[r2SCAN] Fe2RhPd (P4/mmm): volume = 13.7 Å³ per atom
[r²SCAN shifted to the HSE06 gap+SOC] ThMgIr2H6 (R-3m): calculated absorption edge offset above Eg = 0.89 eV, direct absorption edge (α = 10 μm⁻¹) = 1.91 eV, direct optical absorption coefficient α at λ = 589 nm = 17 per μm, ideal solar conversion efficiency of a 0.5 micron thick PV cell without phonon-assisted absorption = 10.1 %
[r²SCAN+rVV10] Na2SrZnSb2 (Pmc2_1): E_f = -0.72 eV atom⁻¹
[r²SCAN+U] Mn2Fe3Nb(PO4)6 (R3): shear modulus = 55.7 GPa, modulus of elasticity = 147 GPa, Poisson coefficient = 0.32, density = 3.46 g/cm³, incompressibility K = 132 GPa, universal anisotropy index (5G_V/GR + KV/KR − 6) = 0.13
[r²SCAN+U] Li2MnV(P2O7)2 (P1): hole effective mass at 16° from the a axis = 4.6 m_e, hole mass along an axis tilted 12° from [1−11] = 13 m_e
[r2SCAN] Sr3PtIn3 (C2/m): shortest Pt–In bond length = 2.74 Å, minimum In–In interatomic distance = 3.07 Å, shortest Sr–Pt bond length = 3.25 Å, shortest Sr–In bond length = 3.41 Å
[HSE06] Ca2AgO2(AsO4) (Cmc2_1): calculated min. direct gap = 2.96 eV, calculated Eg (with SOC) = 2.77 eV
[r2SCAN] ScHf2Zr (Imm2): Vzz(Sc) = -1.45 ×10²¹ V/m², ηQ(Sc) = 0.86, magnitude of CQ(Sc) = 7.71 MHz, highest pure quadrupole resonance frequency of scandium = 1.52 MHz, Vzz(Hf) = 17.2 ×10²¹ V/m², ηQ(Hf) = 0.03
[r2SCAN] La2Cu4Zn3Al (P-4m2): La 5d orbital occupancy per atom = 2.6, band center ε_5d − EF of occupied La states = -2.23 eV, La 4f orbital occupancy per atom = 0.2, band center ε_4f − EF of occupied La states = -1.71 eV, Cu 3d orbital occupancy per atom = 9.7, band center ε_3d − EF of occupied Cu states = -3.23 eV
[r2SCAN] CrAgAl2 (P4/mmm): absorption cross section per unit volume of a small sphere in water from 400 to 700 nm = 14 μm²/μm³, absorption cross section per unit volume of a small sphere in water from 700 to 1350 nm = 6.4 μm²/μm³
[r2SCAN] Pt6Bi2As (C2/m): volume = 18.5 Å³ per atom
[r2SCAN] Sr2Ir3PtSi4 (P-4m2): CIE L* = 77, colour parameter a* = 9, CIELAB b* (+ yellow, − blue) = 6, CIELAB chroma = 10